First-principles data

| crystal | symmetry | functional | theoretical bandgap [eV] |
|---|---|---|---|
| TiVSi4 | Amm2 | GGA-PBEsol | 0.00 |